Crystal & Symmetry & System & Method & Remark & Result \\
\hline
RhSi & Pnma & Cl-for-Si substitution (ClSi) & LAK + defect scattering theory & not checked against measurements; only the initial slope, as a whole at.% may add far less & Δρ$_0$,avg/c in the dilute limit 245 μΩ cm per at.% \\
clean copper (111) surface & - & ordered monolayer of the thiol C18H38S (R-SH → RS* + ½ H2, R = octadecyl), 3.64 molecules per square nanometre, with 1 in the computational cell & optB88-vdW on rev-vdW-DF2 geometries & this kind of calculation missed its lab check; without the metal adatoms that real thiolates bind; such changes were mostly too negative; noisy by about 0.05 eV & WF shift vs. uncoated substrate -0.97 eV \\
bare β-Si$_3$N$_4$ (0001) surface & - & surface N atom (bonded to 2 Si; 0.2 Å below the surface's top heavy atom; one of 9 alike) & PBEsol ΔSCF on r2SCAN+rVV10 geometries & its lab check passed, but had no case like this; the surface is metastable, as it has a lower form & N 1s binding energy (referenced to the vacuum level, calibrated to one measured line) 401.93 eV; N 1s chemical shift referenced to the substrate's own N 1s line -0.88 eV \\
clean Al(111) surface after uptake of 3.6 H atoms/nm² & - & reaction H(g) → H(surface), A = 0.83 nm² per surface cell & rev-vdW-DF2//r2SCAN+rVV10 & r2SCAN+rVV10 missed its lab check & ΔE$_r$ averaged over coverage from 0 to this value -2.18 eV \\